DFT results

PBEsol run on monoclinic Ni3Sn2Zn2(001) in C2/m, 4.7 Å film finished: work function = 4.22 eV
PW91 run on W3Mo2 in C2/m, (001) surface, 5.0 Å film finished: work function = 3.87 eV
r2SCAN run on HfSe6Sr, isolated sheet (remark: doubtful) finished: work function = 4.95 eV
r2SCAN run on orthorhombic Mo2Nb(100) in Fmmm, 6.3 Å film finished: work function = 3.74 eV